Calculated properties

Within scalar-relativistic r2SCAN, an isolated pair of neutral Zn and Ta atoms (lowest electronic state found, head-on collision, by centre-of-mass energy) (remark: not checked against measurements; lacks spin-orbit coupling, which matters here) is found to have a distance of closest approach (at 1 eV) of 2.070 Å, a distance of closest approach (at 3 eV) of 1.896 Å, a distance of closest approach (at 10 eV) of 1.630 Å, a distance of closest approach (at 30 eV) of 1.368 Å and a distance of closest approach (at 100 eV) of 1.097 Å.

Interstitial C in zinc-blende AlP [F-43m] was studied in r2SCAN with HSE06 band edges (remark: a lower state may be missing), where its zero phonon line (electron capture at charge +1) equals 1.39 eV, its relaxation energy (electron capture at charge +1) equals 0.31 eV, its mean phonon energy (electron capture at charge +1) equals 66 meV, its lower bound on the Huang Rhys factor (electron capture at charge +1) equals 4.6, its classical barrier to nonradiative capture (electron capture at charge +1) equals 0.95 eV and its emission width at 300 K (electron capture at charge +1) equals 0.36 eV.

a Pca2_1 ZrO2 (011) slab in vacuum (8 cation layers) (polar along c, F⁻ addition (positive face) paired with O-to-F exchange (negative face), 1 of each per cell, in-plane area 38 Å²) was studied in LDA on r2SCAN+rVV10 geometries (remark: not checked against measurements), where its surface energy (mean of both faces, relative to the crystal and free HF and H2O at 0 K) equals 1.0 J/m2, its energy relative to the bulk monoclinic (P21/c) phase and free HF and H2O at 0 K equals 344.5 meV per cation, its energy of the crystal that it was cut from relative to the bulk monoclinic (P21/c) phase equals 40.1 meV per cation and its vacuum level at the polarization's positive face minus that at its negative face equals 1.81 eV.

Li interstitial in amorphous SiBCN with an H content of 8% (+1 charge state, average over supercells) was studied in r2SCAN meta-GGA (remark: the glass is a bond-switching model; the guest binds to a flaw of the glass in some cells), where its Bader charge of Li (at the start of migration) equals 0.91 e, its net spin moment (at the start of migration) equals 0 μB, its distance from Li to its nearest atom (at the start of migration) equals 2.06 Å and its strain energy of the glass (at the start of migration) equals -0.23 eV.

Within r2SCAN+rVV10, the reaction PH3(g) → PH2* + H* (dissociative adsorption) at the two atoms of one dimer (bare Ge and bare Ge) on clean Ge0.875Sn0.125(001)-(2×1) strained to Ge (−1.9%) (periodic surface cell, 2.56 nm²) (remark: one random arrangement of the alloy) is found to have a length of the new P-Ge bond in the product of 2.34 Å and a length of the new H-Ge bond in the product of 1.54 Å.

Within scalar-relativistic r2SCAN, an isolated pair of neutral Al and Cd atoms (lowest electronic state found) is found to have an energy of the next electron configuration found above the lowest (0.3 Å apart) of 0.47 eV, an energy of the next electron configuration found above the lowest (0.35 Å apart) of 0.78 eV, an energy of the next electron configuration found above the lowest (0.4 Å apart) of 0.71 eV, an energy of the next electron configuration found above the lowest (0.8 Å apart) of 0.35 eV, an energy of the next electron configuration found above the lowest (1.2 Å apart) of 0.74 eV and an energy of the next electron configuration found above the lowest (1.3 Å apart) of 0.49 eV.

Ni3Sn4 [C2/m] (r2SCAN-relaxed structure, b < c < a) was studied in LAK + Boltzmann transport with a constant relaxation time (remark: the same calculation in r2SCAN missed its lab check on Hall coefficients for a constant mean free path; so anisotropic that a polycrystal's value can lie far from the mean), where its ordinary weak-field Hall coefficient at 295 K (negative if electron-like) (averaged over directions) equals 3.25 ×10⁻¹⁰ m³/C.

the reaction Rh(cod)(Cp)* → Rh(cyclo[CCHCHCHCH])(cod)* + H* on Rh(111) precovered with 5.1 H per nm² (1.57 nm² cell, cod: 1,5-cyclooctadiene) was studied in RPBE//rev-vdW-DF2 (remark: the barrier may be too high, as the path starts above the reactants' lowest state; any barrier to entering the layer is left out), where its energy of the transition state relative to the gas-phase reactant equals 0.90 eV.